[HSE06-D3(BJ)//r2SCAN+rVV10] amorphous SiO₂ with 4.1 OH/nm², reaction O-H* + SiMe3(NEt2) → O-SiMe3* + HNEt2 (SiMe3(NEt2) = (diethylamino)trimethylsilane), surface cell area 1.45 nm² (remark: r2SCAN+rVV10 missed its lab check on barriers; one patch of a glass that a learned potential made; the reference surface relaxed to a lower form; the slab has a lower form): transition-state energy (relative to the separated reactants) = -0.68 eV, largest barrier from a minimum on the path itself = 0.63 eV